Formula & Space group & Case & Theory & Surface energy [J/m²] \\
\hline
Ir$_3$FeCs$_{12}$F$_{28}$(0 2 1) surface & No. 71 & - & r²SCAN & 0.21 \\
Al$_2$CO (aluminium monoxycarbide) & No. 166 & (01$\bar{1}$5) surface plane & r²SCAN & 1.75 \\
Pd13B2 & P-1 & (131) surface & r²SCAN & 1.65 \\
Ru$_2$B$_3$(10$\bar{1}$2) surface & No. 194 & - & LDA & 3.32 \\
tetragonal AgCu2AsTe4 & I-42m & (2 1 1) facet & r²SCAN+rVV10 & 0.43 \\
Ba4In2Te2Se5 & P4/mbm & (211) surface & r²SCAN+rVV10 & 0.60 \\
V2WRe & Fm-3m & (221) surface & r²SCAN & 3.71 \\
Os$_2$ThGe$_2$(1 0 3) surface & No. 139 & - & PBEsol & 1.61 \\
SnHf$_4$N$_3$(0001) surface & No. 194 & - & r²SCAN & 1.41 \\
YSb$_3$Te$_6$(11$\bar{2}$0) surface & No. 160 & - & r²SCAN+rVV10 & 0.60 \\
RhCeGe$_3$(1 0 1) surface & No. 107 & - & r²SCAN & 1.19 \\
Mg$_{11}$Ba(1 1 2) surface & No. 141 & - & r²SCAN & 0.80 \\
Sc$_3$Ge$_2$(0 0 1) surface & No. 127 & - & r²SCAN & 1.61 \\
FeTaB(11$\bar{2}$1) surface & No. 189 & - & r²SCAN & 3.28 \\
ScLaSe$_3$(1 0 0) surface & No. 62 & - & r²SCAN+rVV10 & 0.59 \\
SnCs$_2$Te$_4$(1 0 1) surface & No. 62 & - & r²SCAN+rVV10 & 0.24 \\
AgGaO2 & Pna21 & (110) surface & r²SCAN & 0.94 \\
MgCd4Se5 & I-4 & (310) surface & r²SCAN+rVV10 & 0.63 \\
Rh$_2$Zr$_4$N(3 3 1) surface & No. 227 & - & r²SCAN & 2.08 \\
Ga$_{24}$In$_7$SiN$_{32}$(1 1 0) surface & No. 215 & - & r²SCAN & 1.76 \\
Ho2Pd2Pb & P4/mbm & (210) surface & r²SCAN & 1.20 \\
InPdPr(11$\bar{2}$1) surface & No. 189 & - & r²SCAN & 1.02 \\
Mg3Pd3Zn2 & Immm & (013) surface & r²SCAN & 1.26 \\
tetragonal LiSmW2O8(110) slab & I-4 & - & r²SCAN & 0.79 \\
MnHf$_{24}$Si$_{15}$(1 1 0) surface & No. 44 & - & PBEsol & 2.28 \\
Cu2MoBr6 & C2/m & (001) surface & r²SCAN+rVV10 & 0.13 \\
orthorhombic DyPdCd2 & Cmcm & (1 7 0) facet & r²SCAN & 1.14 \\
6H-FeBaO$_3$(11$\bar{2}$2) surface & - & - & r²SCAN & 1.00 \\
Cd$_3$Zr$_3$O(3 3 1) surface & No. 227 & - & r²SCAN+rVV10 & 1.64 \\
HfZnGe2 & P4/nmm & (113) surface & r²SCAN & 1.19 \\
FeHf$_3$N(0 0 1) surface & No. 63 & - & r²SCAN & 2.20 \\
Bi$_4$As$_2$Se$_3$(0001) surface & No. 164 & - & r²SCAN+D4 & 0.13 \\